Computed values

Formula	Case	Functional	Remark	Initial-state chemical shift of the Zn 1s binding energy from its mean in the defect-free film [eV]	Zn 1s binding energy shift without final-state effects, relative to the same atom in the absence of the defect [eV]
amorphous multicomponent oxide with In, Ga and Zn cations in a mole ratio of 1:1:2	Zn atom (bonded to 4 O; 3.86 Å from the defect) at an O vacancy (charge +2; the missing O was bonded to 1 Ga and 3 Zn; nearest metals Zn at 2.1 Å, Zn at 2.3 Å, Ga at 2.9 Å, Zn at 2.9 Å and Zn at 3.4 Å)	r2SCAN	not checked against measurements; a learned potential made the glass; without the cell's charged background, about 0.2 eV higher per unit of positive charge; with the core hole its sign may differ	0.35	-0.16